PET-OMat-S (machine-learned potential) gives trigonal barium disilicide (uniaxial strain ∥ [0001]: -2.4%) a lowest ω_opt(Γ) (< 0 if imaginary) of 74.09 cm-1. hybrid DFT (HSE06) gives AlZn2YSi (space group Imm2) a lowest ω_opt(Γ) (< 0 if imaginary) of 86.96 cm-1. DFT (PBEsol) gives Cd7S2Te5 (space group R3m) a lowest ω_opt(Γ) (< 0 if imaginary) of 17.02 cm-1, a Tr(κL)/3 at 300 K of 2.969 W/m·K, a κ_lat ⊥ c at 300 K of 3.039 W/m·K, a κL,c(300 K) of 2.830 W/m·K and a mean phonon thermal conductivity κph at 300 K, excluding phonon-isotope scattering of 3.002 W/m·K. SevenNet-0+D3(BJ) (machine-learned potential) gives InAcSrO4 (space group I4mm) a lowest ω_opt(Γ) (< 0 if imaginary) of 18.34 cm-1. MACE-MPA-0 (machine-learned potential) gives ordered AuGa0.5Al0.5Se2 (space group I-42m) a lowest ω_opt(Γ) (< 0 if imaginary) of -26.67 cm-1. rVV10 gives iodyl fluoride (space group Cc) ((010) biaxial strain, ε = +2%) a lowest ω_opt(Γ) (< 0 if imaginary) of 80.76 cm-1. HSE06+D3(BJ) predicts that SnPdTe3S (space group Cm) (remark: doubtful) has a lowest ω_opt(Γ) (< 0 if imaginary) of 46.24 cm-1. PET-OMat-S (machine-learned potential) predicts that TiZrGe (space group P-62m) has a lowest ω_opt(Γ) (< 0 if imaginary) of 115.4 cm-1.